Calculations on CuLaP2S6 (monolayer, CuInP2S6-type) (lowest form kept from a search in a 2×1 cell, on the polar form's lattice, space group P1) with r2SCAN+rVV10 (remark: not checked against measurements; only roughly relaxed, and may have returned to the polar or another known form) yield a total energy referenced to the polar configuration of -167.00 meV per 10-atom cell, a size of the electrostatic potential jump across it of 0.02 V and a geometric thickness (between the outermost planes of atomic centers) of 4.20 angstrom. With DFT (LDA), we obtain for AgSbP2Se6 (monolayer, CuInP2S6-type) (in a form with no polar shift, on the polar form's lattice) (remark: not checked against measurements) a total energy referenced to the polar configuration of 68.39 meV per 10-atom cell. With r2SCAN+rVV10, we obtain for CuSbP2Se6 (monolayer, CuInP2S6-type) (in a form with no polar shift, on its own relaxed lattice) (remark: not checked against measurements) a total energy referenced to the polar configuration of 96.91 meV per 10-atom cell. Calculations on CuSbP2S6 (monolayer, CuInP2S6-type) (lowest form kept from a search in a 2×1 cell, on the polar form's lattice, space group P21) with r2SCAN+rVV10 (remark: not checked against measurements; only roughly relaxed, and may have returned to the polar or another known form) yield a total energy referenced to the polar configuration of -3 meV per 10-atom cell, a size of the electrostatic potential jump across it of 0.00 V and a geometric thickness (between the outermost planes of atomic centers) of 3.86 angstrom.